[DD-RSH-CAM] molybdenum dinitride (MoN2) (space group P6_3/mmc), -2.4% uniaxial strain along [11-20]: computed band gap = 1.38 eV
[DFT (LDA)] ordered AgCl0.75Br0.25 (space group I-42m): computed band gap = 0.89 eV